Computed values

When Sc2HfNi4Ge2Si2 [Immm] is calculated with r²SCAN, the shear elastic modulus is 101 GPa and the elastic modulus (E) is 250 GPa.
We ran r²SCAN on LiNdCo<sub>26</sub>Ni<sub>14</sub>InAl<sub>3</sub>B<sub>12</sub> [R3m] and found that its shear elastic modulus is 100 GPa and its elastic modulus (E) is 260 GPa.
We ran r2SCAN+rVV10 on GeSi<sub>4</sub> [P4<sub>1</sub>2<sub>1</sub>2] and found that its shear elastic modulus is 56 GPa and its elastic modulus (E) is 138 GPa. In experiments on Si0.8Ge0.2 (alloy, Fd-3m), the Young's modulus is 141 GPa (polycrystal, n-type, spark plasma sintered, nanoindentation).
When Ti2GeO6 [C2/m] is calculated with r2SCAN+U, the shear elastic modulus is 72 GPa and the elastic modulus (E) is 193 GPa.
We ran r²SCAN on Fe<sub>3</sub>Pt<sub>13</sub> [Amm2] and found that its shear elastic modulus is 69 GPa and its elastic modulus (E) is 189 GPa.
We ran r2SCAN+rVV10 on CsSc25Hf5Se32S16 [P2/m] and found that its shear elastic modulus is 16 GPa and its elastic modulus (E) is 39 GPa.
When Ba<sub>4</sub>Te<sub>3</sub> [R-3m] is calculated with r²SCAN, the shear elastic modulus is 11 GPa and the elastic modulus (E) is 28 GPa.
When BaAuSi [P213] is calculated with r²SCAN, the shear elastic modulus is 26 GPa and the elastic modulus (E) is 68 GPa.
We ran r2SCAN+rVV10 on InGaI<sub>4</sub> [Pnna] and found that its shear elastic modulus is 7 GPa and its elastic modulus (E) is 17 GPa.
When Ba<sub>6</sub>CuSb<sub>2</sub> [P-62m] is calculated with r²SCAN, the shear elastic modulus is 11 GPa and the elastic modulus (E) is 27 GPa.
When KHf2Zr2N5 [R-3m] is calculated with GGA-PBEsol, the shear elastic modulus is 104 GPa and the elastic modulus (E) is 260 GPa.
We ran r²SCAN on RePt3 [R-3m] and found that its shear elastic modulus is 81 GPa and its elastic modulus (E) is 222 GPa.
When TiTa<sub>6</sub>V<sub>12</sub>WS<sub>38</sub> [P-3] is calculated with r²SCAN, the shear elastic modulus is 28 GPa and the elastic modulus (E) is 68 GPa.
We ran r²SCAN on KHf<sub>4</sub>N<sub>5</sub> [R-3m] and found that its shear elastic modulus is 107 GPa and its elastic modulus (E) is 267 GPa.
When LaSbSiO<sub>6</sub> [P312] is calculated with r²SCAN, the shear elastic modulus is 70 GPa and the elastic modulus (E) is 184 GPa.
When orthorhombic antiperovskite Sr<sub>3</sub>SiO is calculated with r2SCAN+rVV10, the shear elastic modulus is 37 GPa and the elastic modulus (E) is 90 GPa.